Calculated properties

AuCuF6 (R-3); DFT (PBEsol) (remark: doubtful: two programs disagree under PBEsol); single-crystal elastic constant C11: 46.44 GPa; single-crystal elastic constant C12: -0.66 GPa; single-crystal elastic constant C13: 24.41 GPa; single-crystal elastic constant C33: 66.24 GPa; Poisson's ratio (Hill): 0.202; v_L (polycrystal): 3.044 km s⁻¹
B5P3NSb (R3m); PET-OMat-S (machine-learned potential); single-crystal elastic constant C11: 62.74 GPa; single-crystal elastic constant C12: 278.8 GPa; single-crystal elastic constant C13: 63.44 GPa; single-crystal elastic constant C33: 376.7 GPa; single-crystal elastic constant C44: 86.79 GPa
KLaO2 (R3m); DFT (PBEsol); single-crystal elastic constant C11: 158.9 GPa; single-crystal elastic constant C12: 55.75 GPa; single-crystal elastic constant C13: 18.59 GPa; single-crystal elastic constant C33: 109.1 GPa; single-crystal elastic constant C44: -2.58 GPa
LaYSn2 (P4/mmm); PET-OMat-S (machine-learned potential); single-crystal elastic constant C11: 41.62 GPa; single-crystal elastic constant C12: 91.54 GPa; single-crystal elastic constant C13: 36.62 GPa; single-crystal elastic constant C33: 92.14 GPa; single-crystal elastic constant C44: 11.59 GPa
SnSiP2 (I-42d); PET-OMAD-S (machine-learned potential) (remark: doubtful: the cell is unstable against strain in DFT); single-crystal elastic constant C11: 106.4 GPa; single-crystal elastic constant C12: 66.66 GPa; single-crystal elastic constant C13: 37.30 GPa; single-crystal elastic constant C33: 31.64 GPa; single-crystal elastic constant C44: 17.77 GPa
ZrSi3C4 (P-4m2); GFN1-xTB (tight binding) (remark: doubtful: the cell is unstable against strain in DFT); single-crystal elastic constant C11: 346.9 GPa; single-crystal elastic constant C12: 62.06 GPa; single-crystal elastic constant C13: 124.2 GPa; single-crystal elastic constant C33: 236.3 GPa; single-crystal elastic constant C44: -4.93 GPa
Ca2PH (P-3m1); PET-MAD-S 1.6 (machine-learned potential) (remark: doubtful: the cell is unstable against strain in DFT); single-crystal elastic constant C11: 74.27 GPa; single-crystal elastic constant C12: 13.17 GPa; single-crystal elastic constant C13: -1.17 GPa; single-crystal elastic constant C33: 71.47 GPa; single-crystal elastic constant C44: 0.92 GPa
ScPdPtZn (F-43m); DFT (PBEsol) (remark: doubtful: the cell is unstable against strain in DFT); single-crystal elastic constant C11: 139.9 GPa; single-crystal elastic constant C12: 162.7 GPa; single-crystal elastic constant C44: 68.70 GPa
SrGeP (P4/nmm); HSE06 hybrid DFT (remark: doubtful: the cell is unstable against strain in DFT); single-crystal elastic constant C11: 69.99 GPa; single-crystal elastic constant C12: 47.67 GPa; single-crystal elastic constant C13: 10.81 GPa; single-crystal elastic constant C33: 125.1 GPa; single-crystal elastic constant C44: -50.71 GPa
AgCdSn (I4mm); PET-MAD-S 1.6 (machine-learned potential); single-crystal elastic constant C11: 83.16 GPa; single-crystal elastic constant C12: 51.29 GPa; single-crystal elastic constant C13: 48.35 GPa; single-crystal elastic constant C33: 84.03 GPa; single-crystal elastic constant C44: -25.34 GPa
MnFe2Ni3 (P4/mmm); PET-OMat-S (machine-learned potential) (remark: doubtful: the cell is unstable against strain in DFT); single-crystal elastic constant C11: 133.3 GPa; single-crystal elastic constant C12: 194.7 GPa; single-crystal elastic constant C13: 102.9 GPa; single-crystal elastic constant C33: 253.8 GPa; single-crystal elastic constant C44: 87.45 GPa
Cu3ZnGa2 (P4/mmm); DFT (PBEsol) (remark: doubtful: the cell is unstable against strain in DFT); single-crystal elastic constant C11: 118.5 GPa; single-crystal elastic constant C12: 133.9 GPa; single-crystal elastic constant C13: 111.6 GPa; single-crystal elastic constant C33: 167.4 GPa; single-crystal elastic constant C44: 78.83 GPa